First-principles data

When the reaction CH3NC(CH3)NCH2* → CH3NC(CH3)N* + CH2* on Sc/Si-terminated ScSi(010) (axes c < a < b) is calculated with rev-vdW-DF2, the r(C···N) of the scissile bond in the transition structure is 2.28 angstrom, the magnitude of the imaginary frequency at the transition state in the rigid-slab approximation is 314 cm⁻¹, the Q_ads^TS (Bader, net) is -1.64 e and the ZPE correction to the forward barrier is -0.11 eV.
When the reaction HCOOH* → HCOO* + H* on Ru(0001) precovered with 5.9 Cl per nm² (1.02 nm² cell) is calculated with harmonic transition-state theory on RPBE//rev-vdW-DF2 (remark: any barrier to entering the layer is left out), the log₁₀ of the reaction probability per gas-surface collision at 300 °C, without blocking by the layer is -7.0.
We ran ωB97M-V/SMD//B3LYP-D4 with 12 explicit outer waters on the aqueous-phase deprotonation step [TeCl(OH)₃(H₂O)₂] → [TeOCl(OH)₂(H₂O)]⁻ + H₂O + H⁺ (remark: this method missed its lab check; the method's mean absolute error on like measurements is 1.6 log units) and found that its acid dissociation exponent at 25 °C is 5.7 and its standard reaction free energy ΔG° at 25 °C is 32.5 kJ mol⁻¹.
We ran DFT (r2SCAN) on a phosphorus-on-carbon substitution neighboring a vanadium-on-silicon substitution in 4H-silicon carbide (in its lowest form at each charge) (remark: not checked against measurements) and found that its V_rel (q = 0) is 15.1 Å3, its biaxial strain coefficient of the formation energy, (001) plane, tensile strain positive, charge state q = 0 is -490 meV/% and its dE_f/dε (uniaxial stress ∥ [100], tensile ε > 0, q = 0) is -196 meV/%.
When octafluorocyclobutane adsorbed on GaN(0001), with NH2 on three in four of the top Ga atoms and NH3 on the rest (coverage 0.95 per nm², intact) is calculated with r²SCAN+rVV10 (remark: the slab has an unscreened polarization field), the min. nonbonded d(F···H), F in adsorbate, H in surface is 2.53 angstrom.
We ran transition-state theory on r²SCAN+rVV10 on the reaction C2H5* + H* → C2H6(g) (recombinative desorption) at two top atoms that face each other across a trough (Ga-C2H5 and P-H) on otherwise clean GaP(110) surface (1.25 nm² cell) (remark: this method missed its lab check on barriers) and found that its base-10 logarithm of the rate constant in s⁻¹ for crossing the activation barrier at 400 °C is 4.5, its base-10 logarithm of the rate constant in s⁻¹ for crossing the activation barrier at 550 °C is 6.0 and its base-10 logarithm of the rate constant in s⁻¹ for crossing the activation barrier at 700 °C is 7.1.
We ran HSE06 on r²SCAN+rVV10 geometries on monoclinic Hf₀.₅Zr₀.₅O₂, space group P21/c, doped with yttrium (12.5% of cation sites) and containing 3.12% compensating oxygen vacancies (clamped to the polar phase's (111) plane at +2% biaxial strain, in its own lowest orientation, one quasi-random Hf14Zr14Y4O62 cell) (remark: not checked against measurements; the polar phase is strongly distorted) and found that its energy difference from the polar Pca2_1 film, E − E_film(Pca2_1) is 14.1 meV per formula unit.
We ran RPBE on diffusion of the pair of substitutional Si and a vacancy on Al sites along the Σ5 (310)[001] symmetric tilt grain boundary in CsCl-type RhAl (remark: not checked against measurements) and found that its diffusion barrier along [001] is 1.21 eV, its diffusion barrier along [13̄0] is 3.20 eV, its lowest activation energy for migration along the boundary minus that in the bulk is -0.86 eV and its migration barrier in the easiest direction minus the bulk's, plus the segregation energy is -1.47 eV.